At the HSE06 level, PbLa7Y24O48 (space group No. 148) shows a volume of 16 Å³ per atom.
According to r2SCAN, the (411) surface of SrAl12 (space group I4/mmm) has a surface energy of 0.9 J/m².